Calculated properties

NaZrO(AsO4) (space group C2/c) by r2SCAN+rVV10 => formation enthalpy -2.48 eV per atom
MgMn2P2 (space group P-4m2) by r2SCAN+rVV10 => volume per atom 19.3 A^3/atom
Cl6RuV2 (space group R-3) by r2SCAN+rVV10 => volume per atom 20.6 A^3/atom
IrZn (space group P63/mmc) by r²SCAN => formation enthalpy -0.20 eV per atom
BeF2 (space group Fd-3m) by r²SCAN => shear elastic modulus 31 GPa, Young's modulus E 81 GPa
ISSb (space group R3) by r²SCAN => formation enthalpy -0.33 eV per atom [experiment: ISSb (phase not stated): formation enthalpy -25.4 kcal/mol (vapour pressure measurement)]
Bi2FeZr6 (space group P-62m) by r²SCAN => largest atomic magnetic moment 2.08 μ_B, net magnetization 0.00 T, Fermi-level spin polarization magnitude 0.0 %, ferromagnetic stabilization energy relative to the lowest competing magnetic order -6 meV per magnetic atom
Cs5AuSn4 (space group P-1) by r²SCAN => magnetic moment 0.00 Bohr magnetons per atom
Na5Cu2Ni3O10 (space group C2/m) by r2SCAN+U (remark: the magnetic order is undecided) => largest atomic magnetic moment 1.02 μ_B, net magnetization 0.00 T, ferromagnetic stabilization energy relative to the lowest competing magnetic order -5 meV per magnetic atom
ZnFe3O4 (space group C2/c) by PBE+U => largest atomic magnetic moment 3.36 μ_B, net magnetization 0.00 T, ferromagnetic stabilization energy relative to the lowest competing magnetic order -67 meV per magnetic atom
AgBr6CuRb2 (space group I4/mmm) by r2SCAN+rVV10 => formation enthalpy -1.06 eV per atom
BFe3Mn (space group Cmcm) by r²SCAN => formation enthalpy -0.10 eV per atom